[PBEsol] Ca3Pt2Au (010) in Cmmm, #65, t_film = 14.7 Å: mean density of states in a window of roughly ±0.2 eV centred on E_F = 0.318 states/eV per atom